Crystal; Case; Theory; Remark; Result
the reaction Rh(acac)(CO)2* → Rh(CO)2* + acac* on Rh(111) precovered with 10.2 Si per nm²; 1.57 nm² cell, acac: acetylacetonate; harmonic transition-state theory on r2SCAN+rVV10//rev-vdW-DF2; "the same calculation in rev-vdW-DF2 missed its lab check on clean surfaces' barriers; the slab's lower magnetic state isn't used; may be too fast, as any rise to the separated fragments isn't counted"; "200 °C forward rate constant, log10(k/s⁻¹) 9.5; 300 °C forward rate constant, log10(k/s⁻¹) 10.2; 400 °C forward rate constant, log10(k/s⁻¹) 10.7; log10 of the reaction probability per gas-surface collision at 300 °C 0.0"
CH₂C(O)CHCHCHCHCH* fragmentation step giving CH₂C(O)CHCHCH* + C₂H₂* on an Mo(110) slab; -; harmonic transition-state theory on r2SCAN+rVV10//rev-vdW-DF2; the same calculation in rev-vdW-DF2 missed its lab check on barriers; "200 °C forward rate constant, log10(k/s⁻¹) 5.3; 300 °C forward rate constant, log10(k/s⁻¹) 6.7; 400 °C forward rate constant, log10(k/s⁻¹) 7.6; log10 of the reverse rate coefficient in s⁻¹ per surface site at 300 °C, for unit coverages of the reacting species -3.0"